{"compound": "rhombohedral ordered InP0.25Sb0.75", "space_group": "R3m", "method": "HSE12s", "volume [Å³/atom]": 32.5}
{"compound": "hexagonal Mg2ZnAl", "space_group": "P63/mmc", "method": "r²SCAN", "calculated density [g/cm³]": 3.095, "mean distance to the closest neighbouring atom [Å]": 2.740, "unit-cell parameter a [Å]": 4.463, "lattice parameter c [Å]": 8.769, "average nearest-neighbor distance at the 11-coordinate Zn site [Å]": 2.852}
{"compound": "hexagonal HfPdGe", "space_group": "P63mc", "method": "r²SCAN", "ΔE_f [eV per atom]": -0.78}
{"compound": "monoclinic MgHgZnCdTe4", "space_group": "Cm", "method": "HSE06", "minimum first-shell distance around Cd [Å]": 2.810, "longest center-to-vertex distance in the Cd coordination polyhedron [Å]": 2.838}